Sc3PdCu2Al3 (space group P-62m, No. 189) | r2SCAN | plasma frequency 3.98 eV | rms Fermi velocity 4.58 ×10⁵ m/s | resistivity times mean free path 15.0 ×10⁻¹⁶ Ω m² | lowest plasma frequency 2.99 eV | highest plasma frequency 5.44 eV | resistivity times mean free path along best axis 7.84 ×10⁻¹⁶ Ω m²
Sr4Pd4Si3 (space group C2/c, No. 15) | r2SCAN | plasma frequency 2.23 eV | rms Fermi velocity 3.30 ×10⁵ m/s | resistivity times mean free path 35.9 ×10⁻¹⁶ Ω m² | lowest plasma frequency 1.80 eV | highest plasma frequency 2.90 eV | resistivity times mean free path along best axis 23.3 ×10⁻¹⁶ Ω m²
Sc2MgAg2Au2In (space group P-4m2, No. 115) | r2SCAN | plasma frequency 4.84 eV | rms Fermi velocity 6.10 ×10⁵ m/s | resistivity times mean free path 13.5 ×10⁻¹⁶ Ω m² | lowest plasma frequency 4.73 eV | highest plasma frequency 5.05 eV | resistivity times mean free path along best axis 12.9 ×10⁻¹⁶ Ω m²
Sr3Cu9Si2 (space group Immm, No. 71) | r2SCAN | plasma frequency 4.21 eV | rms Fermi velocity 5.99 ×10⁵ m/s | resistivity times mean free path 17.6 ×10⁻¹⁶ Ω m² | lowest plasma frequency 2.42 eV | highest plasma frequency 4.95 eV | resistivity times mean free path along best axis 13.0 ×10⁻¹⁶ Ω m²
CaLa2Ga6 (space group P6/mmm, No. 191) | r2SCAN | plasma frequency 3.15 eV | rms Fermi velocity 4.47 ×10⁵ m/s | resistivity times mean free path 24.0 ×10⁻¹⁶ Ω m² | lowest plasma frequency 3.13 eV | highest plasma frequency 3.16 eV | resistivity times mean free path along best axis 19.8 ×10⁻¹⁶ Ω m²
Y2Ni4CuGe3 (space group P-4m2, No. 115) | r2SCAN | plasma frequency 4.17 eV | rms Fermi velocity 4.05 ×10⁵ m/s | resistivity times mean free path 12.0 ×10⁻¹⁶ Ω m² | lowest plasma frequency 3.57 eV | highest plasma frequency 4.43 eV | resistivity times mean free path along best axis 10.5 ×10⁻¹⁶ Ω m²
HfCo2Cu (space group P4/mmm) | r2SCAN | plasma frequency 3.43 eV | rms Fermi velocity 3.83 ×10⁵ m/s | resistivity times mean free path 18.3 ×10⁻¹⁶ Ω m² | lowest plasma frequency 2.93 eV | highest plasma frequency 3.65 eV | resistivity times mean free path along best axis 16.1 ×10⁻¹⁶ Ω m²
Cu4Zn4Ga (space group I4/mmm, No. 139) | r2SCAN | plasma frequency 8.68 eV | rms Fermi velocity 12.8 ×10⁵ m/s | resistivity times mean free path 8.52 ×10⁻¹⁶ Ω m² | lowest plasma frequency 8.60 eV | highest plasma frequency 8.72 eV | resistivity times mean free path along best axis 8.49 ×10⁻¹⁶ Ω m²
Ca6Mg2O (space group Fm-3m, No. 225) | r2SCAN | plasma frequency 3.02 eV | rms Fermi velocity 3.26 ×10⁵ m/s | resistivity times mean free path 20.1 ×10⁻¹⁶ Ω m²
Mg8PtIn5 (space group I-4m2, No. 119) | r2SCAN | plasma frequency 4.21 eV | rms Fermi velocity 6.56 ×10⁵ m/s | resistivity times mean free path 20.0 ×10⁻¹⁶ Ω m² | lowest plasma frequency 4.20 eV | highest plasma frequency 4.25 eV | resistivity times mean free path along best axis 19.4 ×10⁻¹⁶ Ω m²
Cu4AgBi (space group F-43m, No. 216) | r2SCAN | plasma frequency 4.66 eV | rms Fermi velocity 8.66 ×10⁵ m/s | resistivity times mean free path 20.4 ×10⁻¹⁶ Ω m²
Ca2Pd2Ga (space group Immm, No. 71) | r2SCAN | plasma frequency 4.42 eV | rms Fermi velocity 6.20 ×10⁵ m/s | resistivity times mean free path 17.5 ×10⁻¹⁶ Ω m² | lowest plasma frequency 2.62 eV | highest plasma frequency 6.41 eV | resistivity times mean free path along best axis 9.39 ×10⁻¹⁶ Ω m²
Ta6VOs (space group I4/mmm, No. 139) | r2SCAN | plasma frequency 5.55 eV | rms Fermi velocity 5.14 ×10⁵ m/s | resistivity times mean free path 8.76 ×10⁻¹⁶ Ω m² | lowest plasma frequency 4.22 eV | highest plasma frequency 6.11 eV | resistivity times mean free path along best axis 7.21 ×10⁻¹⁶ Ω m²
Y3Mg2RuIr2Zn (space group Amm2, No. 38) | r2SCAN | plasma frequency 2.87 eV | rms Fermi velocity 4.69 ×10⁵ m/s | resistivity times mean free path 31.1 ×10⁻¹⁶ Ω m² | lowest plasma frequency 2.68 eV | highest plasma frequency 3.23 eV | resistivity times mean free path along best axis 26.8 ×10⁻¹⁶ Ω m²
Ag8Zn3In2 (space group P2/m, No. 10) | r2SCAN | plasma frequency 6.17 eV | rms Fermi velocity 9.64 ×10⁵ m/s | resistivity times mean free path 13.8 ×10⁻¹⁶ Ω m² | lowest plasma frequency 6.07 eV | highest plasma frequency 6.35 eV | resistivity times mean free path along best axis 12.7 ×10⁻¹⁶ Ω m²
Sc3ZrB8 (space group P6/mmm, No. 191) | r2SCAN | plasma frequency 4.59 eV | rms Fermi velocity 5.88 ×10⁵ m/s | resistivity times mean free path 14.3 ×10⁻¹⁶ Ω m² | lowest plasma frequency 3.83 eV | highest plasma frequency 4.92 eV | resistivity times mean free path along best axis 11.9 ×10⁻¹⁶ Ω m²
Ni3PdN (space group Cmmm, No. 65) | r2SCAN | plasma frequency 2.66 eV | rms Fermi velocity 1.73 ×10⁵ m/s | resistivity times mean free path 13.6 ×10⁻¹⁶ Ω m² | lowest plasma frequency 2.36 eV | highest plasma frequency 3.11 eV | resistivity times mean free path along best axis 10.5 ×10⁻¹⁶ Ω m²
Ti5TaIr6 (space group Immm, No. 71) | r2SCAN | plasma frequency 3.52 eV | rms Fermi velocity 3.52 ×10⁵ m/s | resistivity times mean free path 17.3 ×10⁻¹⁶ Ω m² | lowest plasma frequency 3.46 eV | highest plasma frequency 3.56 eV | resistivity times mean free path along best axis 15.0 ×10⁻¹⁶ Ω m²
Sr3Pt2Sn3 (space group C2/m) | r2SCAN | plasma frequency 3.28 eV | rms Fermi velocity 4.85 ×10⁵ m/s | resistivity times mean free path 24.0 ×10⁻¹⁶ Ω m² | lowest plasma frequency 2.63 eV | highest plasma frequency 3.61 eV | resistivity times mean free path along best axis 19.3 ×10⁻¹⁶ Ω m²
SrIrIn3Ga (space group Pmma) | r2SCAN | plasma frequency 3.80 eV | rms Fermi velocity 6.57 ×10⁵ m/s | resistivity times mean free path 23.4 ×10⁻¹⁶ Ω m² | lowest plasma frequency 3.10 eV | highest plasma frequency 4.14 eV | resistivity times mean free path along best axis 19.7 ×10⁻¹⁶ Ω m²
Sc4NiPt2 (space group R-3m, No. 166) | r2SCAN | plasma frequency 3.47 eV | rms Fermi velocity 4.05 ×10⁵ m/s | resistivity times mean free path 17.5 ×10⁻¹⁶ Ω m² | lowest plasma frequency 3.20 eV | highest plasma frequency 3.59 eV | resistivity times mean free path along best axis 16.3 ×10⁻¹⁶ Ω m²
Mo2TeSeS2 (space group P3m1, No. 156) | r²SCAN+rVV10 | plasma frequency 0.54 eV | rms Fermi velocity 1.79 ×10⁵ m/s | resistivity times mean free path 333 ×10⁻¹⁶ Ω m² | lowest plasma frequency 0.00 eV | highest plasma frequency 0.66 eV | resistivity times mean free path along best axis 222 ×10⁻¹⁶ Ω m²
Mg6Pd2Pt (space group P-3m1, No. 164) | r2SCAN | plasma frequency 6.33 eV | rms Fermi velocity 8.96 ×10⁵ m/s | resistivity times mean free path 11.4 ×10⁻¹⁶ Ω m² | lowest plasma frequency 6.04 eV | highest plasma frequency 6.47 eV | resistivity times mean free path along best axis 11.0 ×10⁻¹⁶ Ω m²
Ti2NbFe (space group P4/mmm, No. 123) | r2SCAN | plasma frequency 4.61 eV | rms Fermi velocity 4.21 ×10⁵ m/s | resistivity times mean free path 10.2 ×10⁻¹⁶ Ω m² | lowest plasma frequency 3.56 eV | highest plasma frequency 5.05 eV | resistivity times mean free path along best axis 8.79 ×10⁻¹⁶ Ω m²